the reaction Ta(CH3)2* + H* → Ta(CH3)* + CH4* on N-terminated ε-TaN(10-11) was studied in rev-vdW-DF2 (remark: the saddle is only one stage's, and another may be higher; DFT didn't follow the whole path), where its TS Ta···C distance (bond cleavage) equals 2.34 angstrom, its C-H bond length in the transition state (forming bond) equals 1.43 angstrom, its magnitude of the TS imaginary frequency with the slab atoms held fixed equals 1024 cm-1, its Bader charge on the adsorbate in the transition state (net) equals 0.59 e and its zero-point energy correction to the forward activation energy equals -0.04 eV.